Computed values

A 2D slab of ordered InSe0.75S0.25 [Pm] (2 layers) was studied in HSE06+D3 (remark: doubtful), where its electron affinity equals 4.23 eV.

The Ga_Zn defect in ordered ZnSnP0.5Sb1.5 [C2] (1 in 8) was studied in LDA (remark: doubtful: it includes the strain energy of another functional's geometry), where its substitution energy equals 0.26 eV.

In5Ga3TeSe7 [Pm] was studied in PET-OMAD-S+D3(BJ) (machine-learned potential), where its bulk modulus equals 35 GPa.

The V_La (q = 0) defect (6-fold site) in La3Rh2C2N3 [I4/mmm] (50-atom cell) was studied in HSE06, where its density of states within about 0.4 eV of the Fermi level equals 0.200 states/eV per atom.

Ba3Pd3Cu [C2/m] was studied in rMS-RPBEl (remark: doubtful: it includes the strain energy of another functional's geometry), where its formation energy equals -0.38 eV per atom.

Within PET-OMAD-S+D3(BJ) (machine-learned potential), ordered ZrTe0.25S0.25Se1.5 [Pm] is found to have a volume of 23.2 Å³ per atom.

Within HSE06, the (101) surface plane of Zr4NiCu [P4/mcc] (4.0 Å film) (remark: doubtful: it includes the strain energy of another functional's geometry) is found to have a surface energy of 1.76 J/m².

Within r2SCAN, the (10-10) surface of Y3Pd2Sn3 [P-62m] (6.5 Å film) is found to have a surface energy of 1.34 J/m².

Within r²SCAN+SOC, the Si_Ge defect in K4Au7Ge2 [R-3m] (1 in 4) (remark: doubtful: it includes the strain energy of another functional's geometry) is found to have a substitution energy of -0.21 eV.

Within PBEsol, the Zn_Cu defect in TiAgCu4 [F-43m] (1 in 16) is found to have a substitution energy of -0.30 eV.

Rb2SrZn2Se3S [Cm] was studied in r2SCAN, where its hole mass (harmonic mean over directions) equals 0.836 m_e and its energy of mixing from Rb2SrZn2S4 and Rb2SrZn2Se4 in the C2/m structure equals 9.602 meV/atom.

The V_Sn (q = 0) defect in K2CoSnO4 [I-4] (32-atom cell, from the pure elements) was studied in PBEsol (remark: doubtful: two programs disagree under PBEsol), where its formation energy equals 3.20 eV.

A 2D slab of NbSe5 [Cmcm] (2 layers) was studied in rVV10, where its cleavage energy equals 0.36 J/m².

The (100) surface plane of RbNbAsO5Cl [P4/nmm] (6.7 Å film) was studied in r²SCAN+D3(BJ)-ATM, where its electron affinity equals 3.36 eV.

Within r²SCAN+SOC, Y3AgZn2 [P4/mmm] is found to have a volume of 23.0 Å³ per atom.

Ga substituting for Cu in SrCu3O4 [Pm-3n] (1 in 12) was studied in MACE-MPA-0 (machine-learned potential), where its substitution energy equals -1.89 eV.

The Cd_Ga defect in ordered Ga0.25Al0.75Sb [P3m1] (1 in 4) was studied in LDA (remark: doubtful: it includes the strain energy of another functional's geometry), where its substitution energy equals 0.66 eV.

The Ga_Si defect in lutetium orthosilicate [P21/c] (1 in 4) was studied in r²SCAN+rVV10, where its net spin moment of the cell equals 1 μB and its largest spin moment on one atom equals 0.498 μB.

Within PET-OMat-S (machine-learned potential), Li2SrAsH [Cmcm] is found to have a shear modulus (Hill average) of 29.94 GPa, a Young's modulus (Hill average) of 70.76 GPa, a Poisson's ratio (Hill average) of 0.182, a longitudinal speed of sound in a polycrystal of 4.775 km/s, a transverse speed of sound in a polycrystal of 2.977 km/s and an elastic Debye temperature of 376.6 K.

RhAuIn4 [P4/mmm] was studied in HSE06, where its computed band gap equals 0.00 eV.

BaAgSbSe3 [P21/m] was studied in MACE-MPA-0 (machine-learned potential), where its formation energy equals -0.83 eV per atom.

Within BEEF-vdW, Ta2PtAl3 [P63/mmc] is found to have a formation energy of -0.61 eV per atom.

Within optB88-vdW, Mo2Rh2Pt5 [C2/m] is found to have a density of states within about 0.2 eV of the Fermi level of 0.879 states/eV per atom.

Within HSE06+D3(BJ), the Se_Cl defect (site 2 of 2) in Ti2HgCl4 [P-1] (1 in 16) is found to have a net spin moment of the cell of 1 μB and a largest spin moment on one atom of 1.377 μB.

Within evGW0@r²SCAN, MgIn2SnO6 [R3] is found to have a computed widest gap near the Fermi level of 3.433 eV and a computed gap between filled and empty levels of 3.433 eV.

The (110) surface of V2CoPd [P4/mmm] (7.4 Å film) was studied in r2SCAN, where its mean distance to the nearest neighbour equals 2.435 Å, its distance between the film's outermost nuclei equals 5.868 Å and its shortest distance between two atoms equals 2.326 Å.

Y6NiSn2 [P-62m] was studied in r2SCAN, where its density of states within about 0.4 eV of the Fermi level equals 1.231 states/eV per atom.

Within PET-OMAD-S+D3(BJ) (machine-learned potential), the (100) surface of YScInN3 [P4/nmm] (6.6 Å film) is found to have a surface energy of 2.53 J/m².

BaBi3 [C2/m] was studied in GAM (remark: doubtful: it includes the strain energy of another functional's geometry), where its formation energy equals -0.27 eV per atom.

Within r²SCAN+D4, the (100) surface of CaMgGa3 [I-4m2] (4.2 Å film) is found to have a density of states within about 0.2 eV of the Fermi level of 0.393 states/eV per atom.

The V_F (q = 0) defect in FeNbF6 [Fm-3m] (32-atom cell, from the pure elements) was studied in PBEsol, where its formation energy equals 5.47 eV.

Within PBEsol, Ca substituting for Y in Mg4LaY [F-43m] (1 in 8) is found to have a density of states within about 0.4 eV of the Fermi level of 1.011 states/eV per atom.